ωB97X-D3(BJ) run on gaseous ZrCl3(OAc), name: (acetato)trichlorozirconium finished: shortest Zr-Cl distance (center to ligand) = 2.322 Å, longest Zr-Cl distance (center to ligand) = 2.336 Å, shortest Zr-O distance (center to ligand) = 2.153 Å, longest Zr-O distance (center to ligand) = 2.209 Å, smallest Cl-Zr-Cl angle = 103 degrees, largest Cl-Zr-Cl angle = 114 degrees
ωB97X-D3(BJ) run on gaseous ZrCl3(StBu)⁻, doublet, anion of: (tert-butanethiolato)trichlorozirconium finished: shortest Zr-Cl distance (center to ligand) = 2.429 Å, longest Zr-Cl distance (center to ligand) = 2.438 Å, Zr-S distance = 2.426 Å, smallest Cl-Zr-Cl angle = 104 degrees, largest Cl-Zr-Cl angle = 122 degrees, smallest Cl-Zr-S angle = 105 degrees
PBE0-D3(BJ) run on gaseous ZrCl3(NEtMe) finished: shortest Zr-Cl distance (centre to ligand) = 2.342 Å, longest Zr-Cl distance (centre to ligand) = 2.356 Å, Zr-N distance (centre to ligand) = 1.969 Å, intrinsic atomic orbital charge on the central Zr = 1.29 e, Bader charge on the central Zr = 2.36 e
PBE0-D3(BJ) run on gaseous ZrCl4(OMe2) finished: shortest Zr-Cl distance (centre to ligand) = 2.334 Å, longest Zr-Cl distance (centre to ligand) = 2.360 Å, Zr-O distance (centre to ligand) = 2.377 Å, intrinsic atomic orbital charge on the central Zr = 1.29 e, Bader charge on the central Zr = 2.43 e